{"compound": "Mg2Cd5STe6", "space_group": "Cm, No. 8", "method": "GGA-PBEsol", "CBM effective mass [m_0]": 0.10}
{"compound": "L12 Pt3Cr", "method": "r²SCAN", "magnetic moment [μB/atom]": 0.75, "experimental value": "saturation moment per atom = 0.545 μB (Cu3Au type, 0 K, ordered state)"}
{"compound": "C7H5NTe5", "space_group": "P-1, No. 2", "method": "r2SCAN+D4", "mean atomic volume [A^3/atom]": 17.3}
{"compound": "Hf3ZrSe3Te5", "space_group": "P3m1", "system": "at 1 GPa", "method": "vdW-DF-cx", "calculated energy band gap [eV]": 0.00}
{"compound": "CoTiGe", "space_group": "P-62m, No. 189", "system": "+0.8% uniaxial strain along [0001]", "method": "TM", "magnetic moment [μB/atom]": 0.08}
{"compound": "SnGeO4", "space_group": "I-4m2, No. 119", "method": "HSE", "K_0 [GPa]": 184}
{"compound": "MnSnS3", "space_group": "P21/m, No. 11", "method": "GGA-PBEsol", "mean atomic volume [A^3/atom]": 20.4}
{"compound": "CdI2-type silicon disulfide", "space_group": "P-3m1, No. 164", "system": "+4.5% shear strain between [0001] and [1-100]", "method": "LDA", "calculated E_g (direct) [eV]": 1.780}
{"compound": "Au4Ag2Cd3", "space_group": "C2/m", "system": "-2.4% biaxial strain in the (010) plane, other dimensions held", "method": "PBEsol+D3(BJ)", "DOS within ~0.2 eV of E_F [states/eV per atom]": 0.298}
{"compound": "MnIr2Sn4", "space_group": "R-3m", "system": "on the lattice of MnIr2Al4", "method": "r²SCAN", "elastic stiffness constant C33 [GPa]": 553.2, "elastic stiffness constant C44 [GPa]": 86.29, "Hill-averaged Poisson ratio": 0.392, "longitudinal wave velocity of the polycrystalline aggregate [km s⁻¹]": 5.959, "shear sound speed (polycrystalline) [km s⁻¹]": 2.509, "θ_D^el [K]": 343.2}
{"compound": "HfZrSnSe6", "space_group": "P3m1", "method": "GGA-PBEsol", "lattice parameter a [Å]": 4.687, "c [Å]": 11.51, "density [g/cm^3]": 6.539, "average nearest-neighbor distance [Å]": 2.729}
{"compound": "WNbSe5", "space_group": "P21/m, No. 11", "system": "+1.6% biaxial strain in the (100) plane", "method": "rev-vdW-DF2", "mean atomic volume [A^3/atom]": 22.1}
{"compound": "HfWSi2C4", "space_group": "P3m1", "system": "P3m1 order with 40% unlike pairs", "method": "MS-PBEl", "DOS within ~0.4 eV of E_F [states/eV per atom]": 0.327, "total energy minus that of the P3m1 configuration in which 20% of pairs are unlike [meV atom⁻¹]": 84.22}
{"compound": "Cd5Al2", "space_group": "C2/c", "method": "WC", "remark": "doubtful", "DOS within ~0.4 eV of E_F [states/eV per atom]": 0.353}
{"compound": "Zn3Be2S3Te2", "space_group": "R3m, No. 160", "method": "MACE-MPA-0 (machine-learned potential)", "isotropic shear modulus μ (Hill approximation) [GPa]": 22.30, "VRH Young's modulus [GPa]": 58.94, "elastic stiffness constant C11 [GPa]": 76.01, "elastic stiffness constant C12 [GPa]": 41.11, "elastic stiffness constant C13 [GPa]": 35.21, "elastic stiffness constant C33 [GPa]": 128.8}
{"compound": "Pb2CuBa", "space_group": "Cmcm, No. 63", "system": "on the lattice of BaCuSn2", "method": "GAM", "calculated energy band gap [eV]": 0.00}
{"compound": "Ga2AsSb", "space_group": "Amm2, No. 38", "method": "TM", "remark": "doubtful: it includes the strain energy of another functional's geometry", "formation enthalpy [eV per atom]": -0.17}
{"compound": "Ni2CoW2Si4", "space_group": "P3m1, No. 156", "method": "r²SCAN", "mean atomic volume [A^3/atom]": 13.9}
{"compound": "NiCo2SrF8", "space_group": "P2/m, No. 10", "method": "HISS", "remark": "not the ground state; doubtful", "CBM effective mass [m_0]": 2.99}
{"compound": "Ti4NbN5", "space_group": "I4/mmm, No. 139", "method": "GGA-PBEsol", "mean atomic volume [A^3/atom]": 9.6}
{"compound": "ScFeAl2", "space_group": "Cmcm", "system": "no spin", "method": "optPBE-vdW", "DOS within ~0.4 eV of E_F [states/eV per atom]": 0.920, "E − E_FM (reference started ferromagnetic) [meV per Fe atom]": 0.00}
{"compound": "Zn3Si2GeP6", "space_group": "C2, No. 5", "method": "GGA-PBEsol", "formation enthalpy [eV per atom]": -0.25}
{"compound": "Sn4LiNaCl10", "space_group": "I422, No. 97", "system": "at 6 GPa", "method": "r²SCAN", "volumetric strain [%]": -17.73}
{"compound": "anatase titanium dioxide", "space_group": "I41/amd, No. 141", "system": "+1% biaxial strain in the (001) plane", "method": "B3LYP", "calculated E_g (direct) [eV]": 4.268, "experimental value": "unstrained TiO2 (anatase, I41/amd): smallest direct gap = 3.5 eV"}
{"compound": "AlHgCsP2", "space_group": "C2/m, No. 12", "method": "GGA-PBEsol", "mean atomic volume [A^3/atom]": 27.9}
{"compound": "Zr2Mn6B", "space_group": "Fm-3m", "system": "spins parallel", "method": "HSE", "magnetic moment [μB/atom]": 1.88}
{"compound": "Cu4Co2Ni5", "space_group": "Cm, No. 8", "method": "GGA-PBEsol", "magnetic moment [μB/atom]": 0.53}
{"compound": "CZTS (Cu2ZnSnS4)", "space_group": "Ama2, No. 40", "system": "+0.8% uniaxial strain along [100]", "method": "GGA-PBEsol", "R(589 nm) [%]": 25.00, "refractive index at 589 nm": 2.770, "589 nm extinction coefficient": 0.749, "refractive index at 193 nm": 2.137, "193 nm extinction coefficient": 2.113, "experimental value": "unstrained Cu2ZnSnS4 (I-4): refractive index = 2.817 (at 590.4 nm, 300 K, spectroscopic ellipsometry)"}
{"compound": "Xe", "space_group": "P63/mmc", "system": "at 6 GPa", "method": "PET-OMAD-S+D3(BJ) (machine-learned potential)", "mean atomic volume [A^3/atom]": 35.7}
{"compound": "GaIrTi", "space_group": "P63/mmc, No. 194", "method": "MACE-MPA-0 (machine-learned potential)", "K_0 [GPa]": 161}
{"compound": "magnesium sulfide (MgS)", "space_group": "P63mc, No. 186", "system": "started as P63mc", "method": "GW (G0W0 from PBE)", "calculated E_g (direct) [eV]": 4.923}
{"compound": "Sn3NbS5Se3", "space_group": "Cm, No. 8", "system": "at 2 GPa", "method": "HSE", "calculated energy band gap [eV]": 0.00}